{"formula": "Hg3Pt6CaB2", "sg": "#191", "case": "face: (0 0 1)", "xc": "DFT (r2SCAN)", "mean surface energy of the equilibrium shape [J/m²]": 1.17, "flatness of the equilibrium shape": 1.08, "elongation of the equilibrium shape": 1, "sphericity of the equilibrium shape": 0.97, "formation energy of a 5 nm particle [eV per atom]": -0.337, "share of the equilibrium shape on {0001} [%]": 18}
{"formula": "CaGe2O5", "sg": "#61", "xc": "DFT (r2SCAN)", "mean surface energy of the equilibrium shape [J/m²]": 0.66, "share of the equilibrium shape on its main form of face [%]": 58, "flatness of the equilibrium shape": 2.56, "elongation of the equilibrium shape": 1.17, "sphericity of the equilibrium shape": 0.75, "formation energy of a 5 nm particle [eV per atom]": -2.133}
{"formula": "Ni3TeO6", "sg": "#206", "xc": "r2SCAN+U", "mean surface energy of the equilibrium shape [J/m²]": 1.24, "flatness of the equilibrium shape": 1, "elongation of the equilibrium shape": 1, "sphericity of the equilibrium shape": 0.92, "formation energy of a 5 nm particle [eV per atom]": -1.121}
{"formula": "Sc10Cu4Tl5S20", "sg": "#10", "xc": "r2SCAN+rVV10", "mean surface energy of the equilibrium shape [J/m²]": 0.41, "share of the equilibrium shape on its main form of face [%]": 58, "flatness of the equilibrium shape": 2.71, "elongation of the equilibrium shape": 1.08, "sphericity of the equilibrium shape": 0.73, "formation energy of a 5 nm particle [eV per atom]": -1.478}
{"formula": "Sc2S3", "sg": "#11", "xc": "r2SCAN+rVV10", "remark": "with most of the surface rearranged", "mean surface energy of the equilibrium shape [J/m²]": 0.35, "share of the equilibrium shape on its main form of face [%]": 72, "flatness of the equilibrium shape": 4.87, "elongation of the equilibrium shape": 1.02, "sphericity of the equilibrium shape": 0.61, "formation energy of a 5 nm particle [eV per atom]": -2.081}
{"formula": "TiInTe2", "sg": "#166", "xc": "r2SCAN+rVV10", "remark": "with most of the surface rearranged", "mean surface energy of the equilibrium shape [J/m²]": 0.41, "share of the equilibrium shape on its main form of face [%]": 34, "elongation of the equilibrium shape": 1, "sphericity of the equilibrium shape": 0.96, "formation energy of a 5 nm particle [eV per atom]": -0.485}
{"formula": "SnZnCs2Se4", "sg": "#15", "xc": "r2SCAN+rVV10", "mean surface energy of the equilibrium shape [J/m²]": 0.30, "share of the equilibrium shape on its main form of face [%]": 25, "flatness of the equilibrium shape": 1.36, "elongation of the equilibrium shape": 1.04, "sphericity of the equilibrium shape": 0.91, "formation energy of a 5 nm particle [eV per atom]": -0.970}
{"formula": "ThNa2I4Cl2", "sg": "#136", "case": "face: (0 0 1)", "xc": "r2SCAN+rVV10", "mean surface energy of the equilibrium shape [J/m²]": 0.15, "flatness of the equilibrium shape": 1.06, "elongation of the equilibrium shape": 1, "sphericity of the equilibrium shape": 0.91, "formation energy of a 5 nm particle [eV per atom]": -1.643, "share of the equilibrium shape on {001} [%]": 19}
{"formula": "NbKO3", "sg": "#13", "xc": "DFT (r2SCAN)", "remark": "with most of the surface rearranged", "mean surface energy of the equilibrium shape [J/m²]": 0.44, "share of the equilibrium shape on its main form of face [%]": 29, "flatness of the equilibrium shape": 1.12, "elongation of the equilibrium shape": 2.01, "sphericity of the equilibrium shape": 0.85, "formation energy of a 5 nm particle [eV per atom]": -2.675}
{"formula": "RbSbO3", "sg": "#148", "xc": "r2SCAN+rVV10", "mean surface energy of the equilibrium shape [J/m²]": 0.51, "share of the equilibrium shape on its main form of face [%]": 41, "flatness of the equilibrium shape": 2.12, "elongation of the equilibrium shape": 1, "sphericity of the equilibrium shape": 0.85, "formation energy of a 5 nm particle [eV per atom]": -1.727}
{"formula": "Lu4CaNaRbO8", "sg": "#13", "xc": "DFT (r2SCAN)", "mean surface energy of the equilibrium shape [J/m²]": 0.58, "share of the equilibrium shape on its main form of face [%]": 55, "flatness of the equilibrium shape": 2.95, "elongation of the equilibrium shape": 1.02, "sphericity of the equilibrium shape": 0.71, "formation energy of a 5 nm particle [eV per atom]": -3.195}
{"formula": "CoMn4CSb4", "sg": "#87", "xc": "DFT (r2SCAN)", "mean surface energy of the equilibrium shape [J/m²]": 0.43, "share of the equilibrium shape on its main form of face [%]": 80, "flatness of the equilibrium shape": 1, "elongation of the equilibrium shape": 2.38, "formation energy of a 5 nm particle [eV per atom]": 0.016}
{"formula": "CoMnRbAs2", "sg": "#119", "xc": "DFT (r2SCAN)", "mean surface energy of the equilibrium shape [J/m²]": 0.51, "flatness of the equilibrium shape": 1.91, "elongation of the equilibrium shape": 1, "sphericity of the equilibrium shape": 0.86, "formation energy of a 5 nm particle [eV per atom]": -0.369}
{"formula": "MgF2", "sg": "Pnma", "xc": "r2SCAN+rVV10", "mean surface energy of the equilibrium shape [J/m²]": 0.69, "share of the equilibrium shape on its main form of face [%]": 28, "flatness of the equilibrium shape": 1.58, "elongation of the equilibrium shape": 1.05, "formation energy of a 5 nm particle [eV per atom]": -3.712}
{"formula": "Ni6Co14Li", "sg": "#164", "xc": "DFT (r2SCAN)", "mean surface energy of the equilibrium shape [J/m²]": 1.73, "share of the equilibrium shape on its main form of face [%]": 50, "flatness of the equilibrium shape": 1.97, "elongation of the equilibrium shape": 1, "formation energy of a 5 nm particle [eV per atom]": 0.184}
{"formula": "Sc3SbS6", "sg": "#12", "xc": "r2SCAN+rVV10", "mean surface energy of the equilibrium shape [J/m²]": 0.50, "share of the equilibrium shape on its main form of face [%]": 35, "flatness of the equilibrium shape": 1.51, "elongation of the equilibrium shape": 1.07, "sphericity of the equilibrium shape": 0.84, "formation energy of a 5 nm particle [eV per atom]": -1.592}
{"formula": "ThLi6K2Te6", "sg": "#148", "xc": "r2SCAN+rVV10", "mean surface energy of the equilibrium shape [J/m²]": 0.37, "share of the equilibrium shape on its main form of face [%]": 50, "flatness of the equilibrium shape": 1.07, "elongation of the equilibrium shape": 1, "sphericity of the equilibrium shape": 0.91, "formation energy of a 5 nm particle [eV per atom]": -1.186}
{"formula": "Nb14Sr5O28", "sg": "#174", "xc": "DFT (r2SCAN)", "mean surface energy of the equilibrium shape [J/m²]": 0.71, "share of the equilibrium shape on its main form of face [%]": 58, "flatness of the equilibrium shape": 2.88, "elongation of the equilibrium shape": 1, "sphericity of the equilibrium shape": 0.76, "formation energy of a 5 nm particle [eV per atom]": -2.661}
{"formula": "IrYRb3O6", "sg": "#167", "xc": "DFT (r2SCAN)", "mean surface energy of the equilibrium shape [J/m²]": 0.47, "share of the equilibrium shape on its main form of face [%]": 75, "flatness of the equilibrium shape": 1, "elongation of the equilibrium shape": 3.07, "sphericity of the equilibrium shape": 0.81, "formation energy of a 5 nm particle [eV per atom]": -1.813}
{"formula": "NaTaO2(SO4)", "sg": "I4/mcm", "xc": "DFT (r2SCAN)", "mean surface energy of the equilibrium shape [J/m²]": 0.41, "share of the equilibrium shape on its main form of face [%]": 76, "flatness of the equilibrium shape": 1, "elongation of the equilibrium shape": 1.62, "formation energy of a 5 nm particle [eV per atom]": -2.197}
{"formula": "MoO2H", "sg": "#87", "xc": "r2SCAN+U", "mean surface energy of the equilibrium shape [J/m²]": 0.65, "share of the equilibrium shape on its main form of face [%]": 70, "flatness of the equilibrium shape": 1, "elongation of the equilibrium shape": 1.92, "sphericity of the equilibrium shape": 0.83, "formation energy of a 5 nm particle [eV per atom]": -1.474}
{"formula": "La3Pd20Ge6", "sg": "Fm-3m", "xc": "DFT-PBEsol", "mean surface energy of the equilibrium shape [J/m²]": 1.34, "flatness of the equilibrium shape": 1, "elongation of the equilibrium shape": 1, "sphericity of the equilibrium shape": 0.95, "formation energy of a 5 nm particle [eV per atom]": -0.502}
{"formula": "Sr2BeSb2", "sg": "P42/mcm", "xc": "r2SCAN+rVV10", "mean surface energy of the equilibrium shape [J/m²]": 0.50, "share of the equilibrium shape on its main form of face [%]": 63, "flatness of the equilibrium shape": 1, "elongation of the equilibrium shape": 1.38, "sphericity of the equilibrium shape": 0.86, "formation energy of a 5 nm particle [eV per atom]": -0.754}
{"formula": "Ba7B30", "sg": "#123", "case": "face: (1 1 5)", "xc": "r2SCAN+rVV10", "mean surface energy of the equilibrium shape [J/m²]": 0.81, "share of the equilibrium shape on its main form of face [%]": 72, "flatness of the equilibrium shape": 4.89, "elongation of the equilibrium shape": 1, "sphericity of the equilibrium shape": 0.62, "formation energy of a 5 nm particle [eV per atom]": -0.324}
{"formula": "GaHf2Sc2C3", "sg": "#166", "xc": "DFT (r2SCAN)", "mean surface energy of the equilibrium shape [J/m²]": 1.46, "flatness of the equilibrium shape": 1.15, "elongation of the equilibrium shape": 1, "sphericity of the equilibrium shape": 0.87, "formation energy of a 5 nm particle [eV per atom]": -0.672}
{"formula": "Ti2Gd2O5Se2", "sg": "#139", "xc": "DFT (r2SCAN)", "mean surface energy of the equilibrium shape [J/m²]": 0.31, "share of the equilibrium shape on its main form of face [%]": 79, "flatness of the equilibrium shape": 6.72, "elongation of the equilibrium shape": 1, "sphericity of the equilibrium shape": 0.54, "formation energy of a 5 nm particle [eV per atom]": -3.010}
{"formula": "Ta3Ti17NaC14O10", "sg": "#164", "xc": "DFT (r2SCAN)", "mean surface energy of the equilibrium shape [J/m²]": 0.53, "share of the equilibrium shape on its main form of face [%]": 73, "flatness of the equilibrium shape": 6.04, "elongation of the equilibrium shape": 1, "sphericity of the equilibrium shape": 0.55, "formation energy of a 5 nm particle [eV per atom]": -1.652}
{"formula": "Re4V5S", "sg": "#63", "xc": "DFT (r2SCAN)", "mean surface energy of the equilibrium shape [J/m²]": 2.18, "share of the equilibrium shape on its main form of face [%]": 49, "flatness of the equilibrium shape": 2.11, "elongation of the equilibrium shape": 1.05, "sphericity of the equilibrium shape": 0.82, "formation energy of a 5 nm particle [eV per atom]": -0.223}
{"formula": "Ba3Ge5Si", "sg": "#157", "xc": "r2SCAN+rVV10", "mean surface energy of the equilibrium shape [J/m²]": 0.66, "share of the equilibrium shape on its main form of face [%]": 32, "flatness of the equilibrium shape": 1, "elongation of the equilibrium shape": 1.4, "sphericity of the equilibrium shape": 0.94, "formation energy of a 5 nm particle [eV per atom]": -0.452}
{"formula": "CaN8", "sg": "#229", "xc": "DFT (r2SCAN)", "remark": "with most of the surface rearranged", "mean surface energy of the equilibrium shape [J/m²]": 0.18, "share of the equilibrium shape on its main form of face [%]": 100, "flatness of the equilibrium shape": 1, "elongation of the equilibrium shape": 1, "sphericity of the equilibrium shape": 0.90, "formation energy of a 5 nm particle [eV per atom]": -0.159}
{"formula": "Al8Cu4Th", "sg": "#139", "case": "face: (0 0 1)", "xc": "DFT (r2SCAN)", "mean surface energy of the equilibrium shape [J/m²]": 1.20, "share of the equilibrium shape on its main form of face [%]": 31, "flatness of the equilibrium shape": 1, "elongation of the equilibrium shape": 1.03, "sphericity of the equilibrium shape": 0.96, "formation energy of a 5 nm particle [eV per atom]": -0.160}
{"formula": "InW8V", "sg": "#139", "xc": "DFT (r2SCAN)", "mean surface energy of the equilibrium shape [J/m²]": 1.20, "share of the equilibrium shape on its main form of face [%]": 74, "flatness of the equilibrium shape": 5.47, "elongation of the equilibrium shape": 1, "sphericity of the equilibrium shape": 0.59, "formation energy of a 5 nm particle [eV per atom]": 0.265}